| Formula | Symmetry | Theory | Volume per atom [A^3/atom] |
|---|---|---|---|
| NiSc4N3 (nickel scandium nitride) | P4/nmm, #129 | r2SCAN meta-GGA | 13 |